Calculated properties

## Cu3Sb2Te3 (space group Pmmn)
r2SCAN results
E_f: -0.1 eV atom⁻¹

## Be2SeS (space group P63mc)
HSEsol results
E_f: -1.1 eV atom⁻¹

## Na2IrN (space group Immm)
r2SCAN results
E_f: -0.2 eV atom⁻¹

## AlSi29C29N (space group Cm)
r2SCAN results
E_f: -0.3 eV atom⁻¹